Simulation summary

| compound | symmetry | case | functional | remark | result |
|---|---|---|---|---|---|
| Ti3NiGe2Si2 | Pm | - | HSE06 | - | average DOS within approximately ±0.4 eV of the Fermi level 0.422 states/eV per atom |
| C3 Nb2 Zr2 | R3m | neutral carbon vacancy (VC) (site 3 of 3), simulation box of 28 atoms | PBEsol | - | average DOS within approximately ±0.4 eV of the Fermi level 0.497 states/eV per atom |
| C2 Mo1 Ti1 | R3m | - | HSE06 | - | average DOS within approximately ±0.4 eV of the Fermi level 0.052 states/eV per atom |
| S4 Se3 Sn4 Te1 | Cm | bismuth dopant on a tin site (BiSn) (site 3 of 3), 1/8 substitution | PBEsol | - | average DOS within approximately ±0.4 eV of the Fermi level 0.361 states/eV per atom |
| Cu1 Pt7 | Fm-3m | nickel dopant on a copper site (NiCu), 1/4 substitution | PBEsol | - | average DOS within approximately ±0.4 eV of the Fermi level 1.252 states/eV per atom; spin polarization P close to the Fermi level -8.56 %; max. atomic spin moment ms 0.890 μB |
| Ag6 Al2 Cu3 In1 | C2/m | - | r2SCAN | - | average DOS within approximately ±0.4 eV of the Fermi level 0.291 states/eV per atom; energy of mixing ΔE_mix (reference states: Ag2CuAl and Ag2CuIn, both in space group P4/mmm) 7.268 meV per atom |
| Ag5 Cu1 Sc6 | Immm | neutral silver-on-scandium antisite defect (AgSc) (next to 7 Ag, 1 Cu and 6 Sc), simulation box of 24 atoms | HSE12s | - | average DOS within approximately ±0.4 eV of the Fermi level 0.567 states/eV per atom |
| B2 Ni4 Pd1 Pt1 | Amm2 | - | HSE06 | doubtful: it relaxed to a cell whose proportions differ from the given one's by over 8% | average DOS within approximately ±0.4 eV of the Fermi level 0.337 states/eV per atom; energy of mixing ΔE_mix (reference states: PtNi2B and PdNi2B, both in space group Cmcm) -2.042 meV per atom |
| Ba1 P1 Pd1 | P2_13 | neutral native phosphorus interstitial (P_i), simulation box of 24 atoms | r2SCAN | - | average DOS within approximately ±0.4 eV of the Fermi level 0.405 states/eV per atom |
| Co8 Hf1 Mg3 | P3m1 | neutral magnesium-on-cobalt antisite defect (MgCo) (site 4 of 4), simulation box of 36 atoms | PBEsol | - | average DOS within approximately ±0.4 eV of the Fermi level 1.108 states/eV per atom; spin polarization P close to the Fermi level -38.31 %; cell spin magnetic moment 22.86 μB; max. atomic spin moment ms 1.271 μB |
| Pd9AuSn2 | P4/mmm | neutral Au-on-Sn antisite, 24-atom cell | PBEsol | - | average DOS within approximately ±0.4 eV of the Fermi level 0.864 states/eV per atom |
| Ag5 Zr1 | P4/mmm | magnesium dopant on a silver site (MgAg) (site 3 of 3), 1/20 substitution | HISS | - | average DOS within approximately ±0.4 eV of the Fermi level 0.450 states/eV per atom |